| crystal | symmetry | functional | remark | relative energy vs. the Pbam polymorph [meV/atom] |
|---|---|---|---|---|
| cubic PbZrO3 | Pm-3m | DFT (LDA) | doubtful: it includes the strain energy of another functional's geometry | 61.07 |
| Zn2SiO4 | Fd-3m | DFT-PBEsol | - | -30.47 |